Computed values

the study of doping limits (r²SCAN, against HSE06's band edges) run on BaBPO5 in P3221 finished: n-type doping limit below the conduction band minimum = 2.38 eV, p-type pinning level E_pin − E_VBM = 0.89 eV
the study of doping limits (r²SCAN+rVV10, against HSE06's band edges) run on Ag2InAlTe4 in No. 82 finished: n-type doping limit below the conduction band minimum = 0.567 eV, p-type pinning level E_pin − E_VBM = -0.06 eV
the study of doping limits (r²SCAN, against HSE06's band edges) run on BeCdGe2P4 in I-4 finished: n-type doping limit below the conduction band minimum = 0.161 eV, p-type pinning level E_pin − E_VBM = 0.25 eV
the study of doping limits (r²SCAN+rVV10, against HSE06's band edges) run on Zn4TeSe3 in R3m finished: n-type doping limit below the conduction band minimum = -0.089 eV, p-type pinning level E_pin − E_VBM = -0.85 eV
the study of doping limits (r²SCAN, against HSE06's band edges) run on Cu2GeS3 (copper germanium sulphide) in No. 44 finished: n-type doping limit below the conduction band minimum = -0.12 eV, p-type pinning level E_pin − E_VBM = -0.51 eV
the study of doping limits (r²SCAN, against HSE06's band edges) run on Ba2Sc2O5 in Pbam finished: n-type doping limit below the conduction band minimum = 0.40 eV, p-type pinning level E_pin − E_VBM = 0.57 eV
the study of doping limits (r²SCAN+rVV10, against HSE06's band edges) run on Lu2MgTe4 in No. 227 finished: n-type doping limit below the conduction band minimum = -0.75 eV, p-type pinning level E_pin − E_VBM = -0.15 eV, higher of the two doping limits, each measured into the gap from its band edge = -0.15 eV
the study of doping limits (r²SCAN, against HSE06's band edges) run on Ca3BN3 in No. 123 finished: n-type doping limit below the conduction band minimum = -0.76 eV, p-type pinning level E_pin − E_VBM = -0.01 eV, lesser of the p-type doping limit above EV and the n-type doping limit below EC = -0.76 eV
the study of doping limits (r²SCAN+rVV10, against HSE06's band edges) run on In2(CN2)3 in No. 167 finished: n-type doping limit below the conduction band minimum = -0.33 eV, p-type pinning level E_pin − E_VBM = 1.37 eV
the study of doping limits (r²SCAN+rVV10, against HSE06's band edges) run on tetragonal copper cadmium germanium selenide finished: n-type doping limit below the conduction band minimum = 0.22 eV, p-type pinning level E_pin − E_VBM = 0.07 eV, lesser of the p-type doping limit above EV and the n-type doping limit below EC = 0.07 eV
the study of doping limits (r²SCAN+rVV10, against HSE06's band edges) run on Rb2PdP2 in Cmcm finished: n-type doping limit below the conduction band minimum = -0.449 eV, p-type pinning level E_pin − E_VBM = -0.62 eV
the study of doping limits (r²SCAN, against HSE06's band edges) run on Ruddlesden-Popper distrontium titanate finished: n-type doping limit below the conduction band minimum = -1.49 eV, p-type pinning level E_pin − E_VBM = 0.93 eV
the study of doping limits (r²SCAN, against HSE06's band edges) run on Li2Mo3S4 in P1 finished: n-type doping limit below the conduction band minimum = 1.143 eV
the study of doping limits (r²SCAN, against HSE06's band edges) run on Mg2Si2Sb3P in No. 5 finished: n-type doping limit below the conduction band minimum = 0.19 eV, p-type pinning level E_pin − E_VBM = 0.04 eV, higher of the two doping limits, each measured into the gap from its band edge = 0.19 eV
the study of doping limits (r²SCAN, against HSE06's band edges) run on Zn2GeTe4 in No. 121 finished: n-type doping limit below the conduction band minimum = 0.11 eV, p-type pinning level E_pin − E_VBM = 0.15 eV, higher of the two doping limits, each measured into the gap from its band edge = 0.15 eV
the study of doping limits (r²SCAN, against HSE06's band edges) run on Bi2MgTiO6 (bismuth magnesium titanate) in No. 146 finished: n-type doping limit below the conduction band minimum = 1.61 eV, p-type pinning level E_pin − E_VBM = 1.52 eV
the study of doping limits (r²SCAN+rVV10, against HSE06's band edges) run on MgZn4Te5 in No. 119 finished: n-type doping limit below the conduction band minimum = 0.46 eV, p-type pinning level E_pin − E_VBM = -0.29 eV
the study of doping limits (r²SCAN+rVV10, against HSE06's band edges) run on AlS (aluminium monosulfide) in No. 160 finished: n-type doping limit below the conduction band minimum = -0.86 eV, p-type pinning level E_pin − E_VBM = 0.07 eV, higher of the two doping limits, each measured into the gap from its band edge = 0.07 eV
the study of doping limits (r²SCAN, against HSE06's band edges) run on HgGa4Sb4Te in No. 160 finished: n-type doping limit below the conduction band minimum = -0.15 eV, p-type pinning level E_pin − E_VBM = 0.19 eV
the study of doping limits (r²SCAN, against HSE06's band edges) run on Ag2MgGeS4 in No. 82 finished: n-type doping limit below the conduction band minimum = 0.86 eV, p-type pinning level E_pin − E_VBM = 0.49 eV
the study of doping limits (r²SCAN, against HSE06's band edges) run on zinc-blende GaP in F-43m finished: n-type doping limit below the conduction band minimum = -0.144 eV, p-type pinning level E_pin − E_VBM = -0.82 eV
the study of doping limits (r²SCAN, against HSE06's band edges) run on Cu2GaAlTe4 in No. 82 finished: n-type doping limit below the conduction band minimum = 0.76 eV, p-type pinning level E_pin − E_VBM = -0.32 eV
the study of doping limits (r²SCAN+rVV10, against HSE06's band edges) run on Ba7B4S13 in No. 15 finished: n-type doping limit below the conduction band minimum = 0.36 eV, p-type pinning level E_pin − E_VBM = 0.10 eV, higher of the two doping limits, each measured into the gap from its band edge = 0.36 eV
the study of doping limits (r²SCAN, against HSE06's band edges) run on AgCuInAlTe4 in No. 82 finished: n-type doping limit below the conduction band minimum = 0.50 eV, p-type pinning level E_pin − E_VBM = -0.14 eV